| formula | symmetry | system | functional | remark | result |
|---|---|---|---|---|---|
| orthorhombic Al4Co2TaTi | Pmm2 | neutral Ti vacancy, 32-atom cell, from the pure elements | r2SCAN meta-GGA | - | formation enthalpy 3.59 eV |
| tetragonal CuFe2Ti2Zr | I4mm | - | DFT (PBEsol) | - | DOS near EF (about ±0.4 eV) 0.820 states/eV per atom; alloy formation enthalpy from the P4/mmm parent compounds Zr3Fe2Cu and Ti3Fe2Cu 33.95 meV/atom |
| triclinic Zr2BrCl3I4 | P1 | - | r2SCAN+D3(BJ) | - | calculated energy gap 2.40 eV |
| monoclinic Al5As4Sb | C2/m | - | r2SCAN-L | - | DOS near EF (about ±0.4 eV) 0.325 states/eV per atom |
| quadruple perovskite Cu3Ru4LaO12 | - | F dopant on an O site, 1 in 24 | HISS | doubtful: the cells may differ in a second way, such as a distortion that only some of them made, so their differences needn't come from the stated change | DOS near EF (about ±0.4 eV) 0.199 states/eV per atom |
| monoclinic Ga2Al3InTe3Se3 | Cm | - | MS1 | doubtful: it includes the strain energy of another functional's geometry | alloy formation enthalpy from the Cm parent compounds InGa5Te3Se3 and InAl5Te3Se3 -1.482 meV/atom |
| PtHfS3Se | - | two-dimensional crystal | HSE06 hybrid DFT | doubtful | ionization potential (IP) 6.65 eV |
| orthorhombic In2Au3Sb | Cmcm | - | PET-OMat-S (machine-learned potential) | - | isotropic shear modulus μ (Hill approximation) 10.71 GPa; Young's modulus (Voigt–Reuss–Hill average) 30.42 GPa; polycrystalline Poisson's ratio ν (Hill average) 0.421; longitudinal sound velocity vl (polycrystalline) 2.662 km/s; polycrystalline transverse sound velocity 0.985 km/s; θD from the mean sound velocity 116.0 K |
| monoclinic Mn3Cd2O8(110) surface | C2/m | 15.1 Å film | HISS | not the ground state | net magnetization 0.69 μB per atom |
| cubic Gd2BaO4 | Fd-3m | neutral Ba self-interstitial, 28-atom cell, from the pure elements | DFT (PBEsol) | doubtful: a label or description may not fit the structure that was computed | formation enthalpy 2.13 eV |
| cubic PdP3 | Im-3 | - | TM | - | DOS near EF (about ±0.4 eV) 0.395 states/eV per atom |
| orthorhombic AlZn5Sr6 | Cmmm | Ba dopant on a Sr site (8-fold site), 8.33% Ba | optB88-vdW | - | DOS near EF (about ±0.4 eV) 0.641 states/eV per atom |